Simulation summary

SCAN run on Ti₄CoNi₃Si₄ (Pm, monoclinic) finished: density of states within about 0.4 eV of the Fermi level = 0.569 states/eV per atom
optB88-vdW run on TaTiN2 (Imm2) finished: formation energy = -1.70 eV per atom
PBEsol run on LaYAl2O6 (Imm2), +3.6% shear strain between [001] and [100] (remark: doubtful) finished: hole mass (harmonic mean over directions) = 1.599 m_e
r2SCAN run on Ta₅NbRu₆ (C2/m, monoclinic), at 2 GPa finished: lattice constant a = 12.91 Å, lattice constant b = 4.303 Å, lattice constant c = 8.041 Å, density = 14.11 g/cm³, mean distance to the nearest neighbour = 2.697 Å, shortest distance from Ru to its first shell of neighbours = 2.651 Å
LAK run on NiCuSn₂ (Pmma, orthorhombic) (remark: doubtful: it includes the strain energy of another functional's geometry) finished: formation energy = 0.07 eV per atom
WC run on Mg₇SeSTe₅ (Cm, monoclinic) finished: calculated band gap = 2.14 eV
PW91 run on hawleyite (CdS), +3% uniaxial strain along [001], other dimensions held finished: energy relative to the unstrained cell = 4.708 meV/atom, uniaxial stress, positive in tension = 1.978 GPa
SevenNet-l3i5 (machine-learned potential) run on PbZnSe₂ (R-3m, rhombohedral), -3.6% biaxial strain in the (0001) plane finished: volume = 23.2 Å³ per atom
PBE run on La₂YAl₃O₉ (P-3m1, trigonal), +0.8% uniaxial strain along [11-20] finished: hole mass (harmonic mean over directions) = 0.865 m_e, energy relative to the unstrained cell = 0.708 meV/atom, uniaxial stress, positive in tension = 2.593 GPa
PBEsol run on NiAuPb₄ (I422, tetragonal) finished: calculated band gap = 0.00 eV
SevenNet-0 (machine-learned potential) run on ZrMo₃N₄ (P-3m1, trigonal) (remark: without LO-TO splitting) finished: highest zone-center phonon frequency = 672 cm⁻¹
PBE+U run on Ag₂PtV₃O₈ (Cmc2₁, orthorhombic) finished: net magnetic moment = 0.36 μB per atom
SCAN run on Li₃Bi (P6₃/mmc, hexagonal) finished: volume = 21.1 Å³ per atom
PBE run on Al₃NSb₂ (P3m1, trigonal), -3.6% biaxial strain in the (0001) plane finished: lattice constant a = 3.831 Å, lattice constant c = 10.32 Å, density = 4.284 g/cm³, mean distance to the nearest neighbour = 2.291 Å, shortest distance from N to its first shell of neighbours = 1.873 Å, longest distance from N to its first shell of neighbours = 1.873 Å
PBE+D3 run on LiBiF₄ (R-3m, rhombohedral) finished: bulk modulus = 50 GPa
CHGNet 0.3.0 (machine-learned potential) run on ordered In₀.₂₅Ga₀.₇₅N (Cm, monoclinic), -1% biaxial strain in the (100) plane finished: energy relative to the unstrained cell = 1.925 meV/atom, mean in-plane stress, positive in tension = -2.499 GPa
PBE run on VHfTaS6 (P3m1), +1% uniaxial strain along [1-100] finished: net magnetic moment = 0.12 μB per atom
HSE06@PBE run on ordered Sn₀.₂₅Ge₀.₇₅Se (Pm, monoclinic), +0.75% uniaxial strain along [010] finished: calculated band gap = 1.09 eV
PBE run on K2NiF4-type Sr₂ZrO₄, +1% uniaxial strain along [110], other dimensions held finished: calculated smallest direct gap = 3.329 eV
PBE run on FeCo₂Ni (P4mm, tetragonal) finished: volume = 11.1 Å³ per atom
PBEsol run on Ti2Nb3CrN6 (P3m1), -1% uniaxial strain along [11-20] finished: volume = 9.7 Å³ per atom
r2SCAN run on Li₂SrTa₂O₇ (I4/mmm, tetragonal) (remark: doubtful: it includes the strain energy of another functional's geometry) finished: formation energy = -3.08 eV per atom
MACE-MPA-0 (machine-learned potential) run on NiFe9 (P-6m2) finished: elastic constant C44 = 35.47 GPa, Poisson's ratio (Hill average) = 0.185, longitudinal speed of sound in a polycrystal = 4.018 km/s, transverse speed of sound in a polycrystal = 2.497 km/s, elastic Debye temperature = 370.6 K
PBEsol run on Mg₂Pt (P6₂22, hexagonal) finished: volume = 18.6 Å³ per atom